{"formula": "monoclinic C12H14I2N2", "sg": "P21/c", "xc": "r²SCAN+rVV10 shifted to the HSE06 gap", "refractive index n at 27° from [100] (λ = 589 nm)": 2.17, "refractive index n along [010] at λ = 589 nm": 2.47, "refractive index at 33° from [001] at a wavelength of 589 nm": 3.07}
{"formula": "GdCr2Al20", "sg": "Fd-3m", "xc": "r²SCAN", "magnetic moment at the Gd site [μB]": 7.09, "magnetic moment at the Cr site [μB]": 1.74}
{"formula": "monoclinic Ni8BP2", "sg": "C2/m", "xc": "r²SCAN", "absorptive part of the interband relative permittivity at 0.5 eV": 37, "absorptive part of the interband relative permittivity at 0.75 eV": 33, "absorptive part of the interband relative permittivity at 1 eV": 37, "absorptive part of the interband relative permittivity at 1.25 eV": 32, "absorptive part of the interband relative permittivity at 1.5 eV": 28, "absorptive part of the interband relative permittivity at 2 eV": 18}
{"formula": "Nb6MnCu", "sg": "I4/mmm", "xc": "r²SCAN", "enthalpy of formation [eV/atom]": 0.09}
{"formula": "orthorhombic C6H8N4", "sg": "Pna21", "xc": "r²SCAN+rVV10 shifted to the HSE06 gap", "refractive index na at 589 nm": 1.89, "refractive index n along [010] at λ = 589 nm": 3.44, "index of refraction for c-polarized light (589 nm)": 1.81}
{"formula": "monoclinic NiPd2Sn4", "sg": "C2/m", "xc": "r²SCAN", "enthalpy of formation [eV/atom]": -0.29}
{"formula": "tetragonal YMg2Ga2", "sg": "I4/mmm", "xc": "r²SCAN", "dip position in the reflection spectrum [nm]": 420, "reflectance at the dip [%]": 46}
{"formula": "Ni4PdCu7", "sg": "P-1", "xc": "r²SCAN", "per-atom electron population of the occupied Ni(3d) states": 8.9, "nickel 3d band centre (filled states only, Fermi level at zero) [eV]": -1.63, "per-atom electron population of the occupied Pd(4d) states": 9.5, "palladium 4d band centre (filled states only, Fermi level at zero) [eV]": -3.33, "per-atom electron population of the occupied Cu(3d) states": 9.8, "copper 3d band centre (filled states only, Fermi level at zero) [eV]": -2.88}
{"formula": "orthorhombic ScTi2Ru", "sg": "Immm", "xc": "r²SCAN", "bare conduction-electron plasma energy Ep [eV]": 3.52, "minimum Drude plasma frequency over polarization directions [eV]": 3.18, "lowest plasmon energy [eV]": 9.20, "solar absorptance of an opaque sample [%]": 44, "luminous transmittance T_lum for a 10 nm thin film [%]": 16, "spectral width of the indefinite-permittivity range [eV]": 0.00}
{"formula": "tetragonal Ta2MnFe", "sg": "P4/mmm", "xc": "r²SCAN", "magnetic moment at the Ta site [μB]": -0.11, "magnetic moment at the Mn site [μB]": -0.14, "magnetic moment at the Fe site [μB]": 1.51}
{"formula": "trigonal Cs3Bi(AsO4)2", "sg": "P-3m1", "xc": "r²SCAN", "effective hole mass parallel to the ab plane [m_0]": 1.6, "hole effective mass along the c axis [m_0]": 2.4}
{"formula": "PaPt5", "sg": "F-43m", "xc": "r²SCAN", "Fermi-level DOS including spin-orbit effects [per eV per atom]": 0.44}
{"formula": "rhombohedral V2SnC", "sg": "R-3m", "xc": "r²SCAN", "closest V–C contact distance [Å]": 2.05, "closest V–Sn contact distance [Å]": 2.93}
{"formula": "orthorhombic Li2YbNb2O7", "sg": "Imm2", "xc": "r²SCAN", "magnetic moment at the Yb site [μB]": 0.29}
{"formula": "monoclinic Cs2SnI4Br2", "sg": "C2/m", "xc": "r²SCAN+rVV10", "per-atom electron population of the occupied Cs(5p) states": 6.0, "VBM-referenced center of mass of the occupied Cs 5p partial DOS [eV]": -7.35, "per-atom electron population of the occupied Sn(5s) states": 1.3, "VBM-referenced center of mass of the occupied Sn 5s partial DOS [eV]": -7.51, "per-atom electron population of the occupied Sn(5p) states": 2.0, "per-atom electron population of the occupied I(5p) states": 5.4}
{"formula": "monoclinic Pr4Ga2O9", "sg": "P21/c", "xc": "r²SCAN", "remark": "4f levels left out", "E_hull [meV per atom]": 11, "density [g/cm^3]": 5.86}